First-principles data

Ga5O6N (P63mc)
functional: r²SCAN+rVV10
incompressibility: 163 GPa